First-principles data

DFT-r2SCAN run on 4H-zinc sulphide, +1.5% equibiaxial strain in (0001) finished: hole effective mass m_h* harmonically averaged over directions = 0.446 m₀; vs experiment: unstrained ZnS (phase not stated): hole mass 0.59 m_e
DFT-PBEsol run on BaSrTi2O6 (BST50) in Pmm2 (remark: doubtful) finished: hole effective mass m_h* harmonically averaged over directions = 1.265 m₀